DFT results

Task: estimate the PBEsol result for the (10-10) facet of wurtzite CdSe (11.2 Å film).
Answer: E<sub>vac</sub> − E<sub>CBM</sub> 4.56 eV
As measured, CdSe (hexagonal, P63mc) has an electron affinity of 4.95 eV.

Task: estimate the SevenNet-0 (machine-learned potential) result for Cd2HgZn2S5 in Cm.
Answer: minimum optical phonon frequency ω<sub>min</sub> at the Γ point (imaginary modes negative) 33.70 cm-1

Q: What does HSE06 give for the (11-20) facet of Ir<sub>2</sub>CoZn in R3m (6.7 Å film)?
A: The calculated E<sub>g</sub> is 0.00 eV.

Task: estimate the PBEsol result for copper at the iron position in Co<sub>2</sub>FeAl in Fm-3m (25% Cu).
Answer: cell length a 5.616 Å, mean dopant–neighbour distance over the 8 closest atoms 2.455 Å and per-atom volume change ΔV/V<sub>0</sub> -0.547 %

Task: estimate the PBEsol result for tellurium at the iodine position in Li<sub>3</sub>BrI<sub>2</sub> in Imm2 (1 in 18).
Answer: M<sub>tot</sub> per cell 1 μ_B and maximum local spin moment 0.439 μ_B

Q: What does HSE03 give for the (1 0 0) facet of CsRbPdS<sub>2</sub> in Imm2 (11.0 Å film)?
A: The E<sub>vac</sub> − E<sub>CBM</sub> is 1.64 eV.

Task: estimate the r2SCAN result for NbSiC<sub>2</sub> in Pmn2<sub>1</sub>.
Answer: formation energy from the elements 0.01 eV per atom

Task: estimate the optB88-vdW result for the (11-20) facet of HfTi<sub>2</sub>MoN<sub>4</sub> in P-3m1 (4.4 Å film) (remark: doubtful: it includes the strain energy of another functional's geometry).
Answer: surface energy 2.74 J m-2

Q: What does HSE06 give for nickel at the iridium position in LaTa<sub>2</sub>Ir<sub>2</sub> in I4/mmm (25% Ni)?
A: The N(E) within ~0.4 eV of E<sub>F</sub> is 0.524 states/eV per atom.

Task: estimate the HISS result for Ti2HfNb2C5 in R3m.
Answer: N(E) within ~0.4 eV of E<sub>F</sub> 0.184 states/eV per atom

Task: estimate the HSE06 result for ZnInGaSe<sub>2</sub>Te<sub>2</sub> in C2.
Answer: direction-averaged hole mass m<sub>h</sub> (harmonic mean) 0.291 m_0

Task: estimate the r2SCAN result for Hf<sub>2</sub>Zr<sub>3</sub>Se<sub>7</sub>Te<sub>3</sub> in Cm (remark: doubtful: it includes the strain energy of another functional's geometry).
Answer: formation energy from the elements -1.40 eV per atom

Q: What does PBEsol give for VCo2Ga3 in P4/mmm (remark: without LO-TO splitting)?
A: The highest optical phonon frequency at Γ is 279 cm-1.

Q: What does PET-OMat-S (machine-learned potential) give for manganese at the copper position in CuAl<sub>7</sub> in P4/mmm (1 in 8)?
A: The ΔE<sub>sub</sub> is -0.40 eV.

Task: estimate the WC result for the (11-20) facet of TiCoAl<sub>2</sub> in R-3m (8.3 Å film).
Answer: net spin moment 0.35 μB/atom

Task: estimate the r2SCAN result for the (11-20) facet of Ga<sub>2</sub>Al<sub>3</sub>As<sub>2</sub>Sb<sub>3</sub> in R3m (4.2 Å film).
Answer: surface energy 0.50 J m-2